Computed values

bixbyite In2O3 [Ia-3], Tc on In's site, in its lowest form at each charge by r²SCAN (remark: not checked against measurements) -> defect relaxation volume in charge state +1 at EF = E_VBM -4.5 Å³, relaxation volume ΔV_rel of the +1 charge state, Fermi energy at the conduction band edge 0.9 Å³